compound, symmetry, functional, volume [Å³/atom]
CuNi4W, #216, MACE-MPA-0 (machine-learned potential), 11.7